Simulation summary

Compound & Space group & Functional & Remark & Shear modulus (Hill average) [GPa] & Young's modulus (Hill average) [GPa] & Elastic constant C11 [GPa] & Elastic constant C12 [GPa] & Elastic constant C13 [GPa] & Elastic constant C33 [GPa] \\
\hline
tetragonal AuCu$_4$ intermetallic & I4/mmm, tetragonal & EAM (force field) & doubtful: it relaxed to a cell whose proportions differ from the given one's by over 8% & 53.06 & 144.4 & 249.7 & 112.7 & 158.3 & 200.5 \\